## cubic ordered Zn0.5Cd0.5Al2O4 (space group F-43m), pressurized to 8 GPa
N12-SX results
calculated band gap: 5.51 eV

## LuInSe2 (space group R3m), on the lattice of ScInSe2
GGA-PBEsol results
calculated band gap: 0.00 eV

## orthorhombic MoRuCo (space group Amm2), -0.5% biaxial strain parallel to (001)
GGA-PBEsol results
calculated band gap: 0.00 eV

## monoclinic ordered GeSe0.75Te0.25 (space group Pm), uniaxial ε_[010] = +1.6%, ε⊥ = 0
GW (G₀W₀@r2SCAN) results
calculated band gap: 1.21 eV